Calculated properties

ScAu3 in P63/mmc, (0001) surface, 9.6 Å thick film by PBEsol (remark: doubtful) → electronic DOS in a window of about ±0.2 eV centered on the Fermi energy 0.672 states/eV per atom
MgCdHgO3 in Cm by r2SCAN → average distance d_avg from Hg to the 4 nearest atoms 2.274 Å
TiSiO4 (titanium orthosilicate) in Cmmm, (100) surface, 15.6 Å thick film by PBEsol → surface energy 0.86 J/m2
2H graphite (carbon), ultrathin sheet, 4 monolayers by LDA → energy of cleavage 0.14 J/m2
Sc5AlN6 in C2/m by LDA (remark: doubtful: it includes the strain energy of another functional's geometry) → E_f -2.21 eV atom⁻¹
ordered NiGe0.5Si0.5 in Pmm2 by MACE-MPA-0 (machine-learned potential) → mean atomic volume 12.4 Å³ per atom
SnSi2CGe2 in Imm2, (100) surface, 3.6 Å thick film by PBEsol → surface energy 0.73 J/m2
InAlPBi in R3m, (11-20) surface, 6.5 Å thick film by PBEsol → IP 4.76 eV
SnGeSi in Ima2, (100) surface, slab thickness 4.1 Å, H-passivated by r2SCAN → IP 5.07 eV
rocksalt calcium monoselenide in Fm-3m, P at the Se position, substitution level 1/16 by LDA (remark: doubtful: the moment doesn't fit the electron count, so bands are partly filled on this k-mesh) → total spin magnetic moment of the cell 0.778 μ_B, largest single-site spin moment (m_max) 0.364 μ_B
Sc5InN6 in C2/m by PBE → shortest interatomic distance 2.203 Å
ordered Ga0.5Al1.5O3 in R-3, (11-20) surface, 9.7 Å thick film by PBE0@PBE → electron affinity (EA) 3.42 eV
ordered Cd0.5Hg0.5Te in P1, neutral interstitial Cu, supercell size: 24 atoms by PBE → theoretical energy gap between occupied and unoccupied states 0.000 eV
SnPb3C2Ge2 in P3m1, (11-20) surface, 4.1 Å film by PBE → mean nearest-neighbour distance 2.366 Å, film thickness measured between the outermost atomic centers 3.423 Å, shortest interatomic distance 2.172 Å
TiMnZnPb in Pmm2 by PBE (remark: doubtful) → mean Fermi speed 2.471 10⁵ m/s
TiAl3O6 in R3 by PBEsol → mean atomic volume 9.1 Å³ per atom